First-principles data

1. rocksalt gallium antimonide: LDA (VWN) density of states within about 0.2 eV of the Fermi level 0.572 states/eV per atom, mean Fermi velocity 11.48 10⁵ m/s
2. Mo3Co2Cu3 (space group P-62m): BLYP density of states within about 0.2 eV of the Fermi level 1.043 states/eV per atom
3. Ru₃MnGe₄ (space group R3, No. 146): HSE06 density of states within about 0.2 eV of the Fermi level 0.180 states/eV per atom, spin polarisation near the Fermi level 2.08 %, largest spin moment on one atom 3.867 μB
4. GaFeMo₂N (space group P4/mmm, No. 123): r2SCAN density of states within about 0.2 eV of the Fermi level 0.510 states/eV per atom, spin polarisation near the Fermi level -6.99 %, shear modulus (Hill average) 114.5 GPa, Young's modulus (Hill average) 294.5 GPa, elastic constant C11 498.0 GPa, elastic constant C12 92.71 GPa
5. InCo₃AuNi (space group P-6m2, No. 187): r2SCAN density of states within about 0.2 eV of the Fermi level 0.647 states/eV per atom, spin polarisation near the Fermi level -46.91 %, largest spin moment on one atom 2.004 μB
6. PtUAs₂ (space group P4/nmm, No. 129): PBEsol density of states within about 0.2 eV of the Fermi level 1.476 states/eV per atom, spin polarisation near the Fermi level 73.20 %, largest spin moment on one atom 1.052 μB
7. Ru3PtAl4 (space group R-3m), +1.5% biaxial strain in the (0001) plane, other dimensions held: MVS (remark: doubtful: the average over energy may be far from the value at the Fermi level itself, and can even change the other way) density of states within about 0.2 eV of the Fermi level 0.329 states/eV per atom
8. PtIr₃Nb₄ (space group P2/m, No. 10), at 7.5 GPa: LDA density of states within about 0.2 eV of the Fermi level 0.795 states/eV per atom
9. IrTa (space group Cmcm, No. 63): OFR2 density of states within about 0.2 eV of the Fermi level 0.581 states/eV per atom, mean Fermi velocity 3.879 10⁵ m/s
10. ZGP (ZnGeP₂) (space group R3m, No. 160): rSCAN density of states within about 0.2 eV of the Fermi level 0.083 states/eV per atom
11. TaNb₂VSi₄ (space group Pmmm, No. 47), at 12 GPa: rSCAN density of states within about 0.2 eV of the Fermi level 0.521 states/eV per atom
12. potassium tetrafluoroaurate (KAuF₄) (space group P4/mmm, No. 123): HSE06 density of states within about 0.2 eV of the Fermi level 0.092 states/eV per atom